CoCuSi4 (R-3m) was studied in GGA-PBEsol, where its volume per atom equals 13 Å³/atom.
Within GLLB-SC, Ga2AlAs3 (P3m1) is found to have a harmonic mean of the directional hole effective masses of 0.186 m_0.
Within GGA-PBE, AlSc₄N₅ (R3̄m, rhombohedral) is found to have a second-order elastic constant C33 of 444.8 GPa, a second-order elastic constant C44 of 137.6 GPa, a Hill-averaged Poisson ratio of 0.214, a longitudinal wave velocity of the polycrystalline aggregate of 9.748 km/s, a polycrystalline shear wave velocity of 5.882 km/s and a Debye temperature from elastic wave velocities of 872.6 K.
Ta₂W₂Ge₃Si₅ (Pm, monoclinic) was studied in LDA, where its electronic density of states near the Fermi level (within about 0.4 eV) equals 0.260 states/eV per atom.
Al4AsPSb2 (Pm) was studied in r²SCAN, where its harmonic mean of the directional hole effective masses equals 0.333 m_0.
PbSc₃C (Pm3̄m, cubic) was studied in GGA-PBEsol, where its Hill-averaged Poisson ratio equals 0.188, its longitudinal wave velocity of the polycrystalline aggregate equals 5.798 km/s, its polycrystalline shear wave velocity equals 3.595 km/s and its Debye temperature from elastic wave velocities equals 447.5 K.
AlSc2N3 (P-3m1) was studied in GGA-PBEsol, where its theoretical density equals 4.311 g cm⁻³, its ⟨dNN⟩ equals 2.153 Å, its unit-cell edge length a equals 3.075 Å, its cell parameter along the c axis equals 7.475 Å and its average distance from the Al site to its 6 nearest neighbors equals 2.103 Å.
Within GGA-PBEsol, Ga₂PAs (Pmn2₁, orthorhombic) (remark: doubtful) is found to have a static relative permittivity of 14.
t-ZrO₂ (uniaxial strain ∥ [110]: +2.4%) was studied in HSE, where its theoretical band-gap energy equals 5.5 eV. In experiments on unstrained ZrO2 (tetragonal, P42/nmc), the band gap is 5.8 eV.
Within GGA-PBEsol, CdCuV2O7 (C2) (remark: doubtful: the run may have ended in a false, metastable or unconverged electronic or spin state) is found to have a volume per atom of 13 Å³/atom.
V₂S₅ (Cmmm, orthorhombic) (1.5 GPa) was studied in r²SCAN, where its electronic density of states near the Fermi level (within about 0.2 eV) equals 0.411 states/eV per atom, its spin polarization near the Fermi level equals 51.94 % and its maximum local spin moment equals 1.060 Bohr magnetons.
Within MACE-MPA-0 (machine-learned potential), AgCo (P4/nmm, tetragonal) is found to have a bulk modulus B of 109 GPa.
Within PET-OMAD-S+D3(BJ) (machine-learned potential), wurtzite InSb (P63mc) (-1.5% biaxial strain in the (0001) plane, other dimensions held) is found to have a wavenumber of the lowest-lying optical phonon at the Brillouin zone centre (negative if imaginary) of 26.77 cm-1.
Within GGA-PBE, NbTaC₂ (P3̄m1, trigonal) is found to have a unit-cell edge length a of 3.135 Å, a cell parameter along the c axis of 5.555 Å, a theoretical density of 10.46 g cm⁻³ and a ⟨dNN⟩ of 2.275 Å.
Within LDA, CoBiTe (P2/m) (+1.2% uniaxial strain along [100]) is found to have an electronic density of states near the Fermi level (within about 0.2 eV) of 0.568 states/eV per atom.
Within PET-OMAD-S (machine-learned potential), HfTiCN (Cm, monoclinic) (uniaxial strain ∥ [010]: +1.5%) is found to have an E_strain of 2.932 meV per atom and an applied uniaxial stress (σ > 0 for tension) of 5.781 GPa.